DFT results

PW6B95-D3(BJ)//ωB97X-D3(BJ) predicts that the product complex of the gas-phase protolysis Cu(hfac)(cod) + HI → Cu(cod)I + Hhfac (singlet; Hhfac: hexafluoroacetylacetone (enol), cod: 1,5-cyclooctadiene, hfac: hexafluoroacetylacetonate) (remark: not checked against measurements) has an enthalpy change from the free reactants at 298 K of -48.2 kJ/mol.